First-principles data

SrSnO3 in Imma, at 7.5 GPa | rigid-ion Morse (force field) | ΔH relative to Pm-3m -8.00 meV per atom
Te in P3121, at 4 GPa | AM05 (remark: doubtful) | ΔH relative to Pm-3m -15.14 meV per atom
YAlS3 in P63/mmc, at 2.5 GPa | PET-OMat-S (machine-learned potential) | ΔH relative to Pm-3m -361.8 meV per atom